Compound  Space group  System  Method  Remark  Result
IrPt₃  Pm3̄m  -  WC  doubtful  density of states within about 0.2 eV of the Fermi level 1.593 states/eV per atom; mean Fermi velocity 3.203 10⁵ m/s
Nb₈Mn  I4/mmm  -  r²SCAN  -  density of states within about 0.2 eV of the Fermi level 1.138 states/eV per atom
CTe2  Cmce  at 2 GPa  SCAN  -  density of states within about 0.2 eV of the Fermi level 0.067 states/eV per atom
Cu₃Te₂  Cmcm  -  GGA-PBEsol  -  density of states within about 0.2 eV of the Fermi level 0.457 states/eV per atom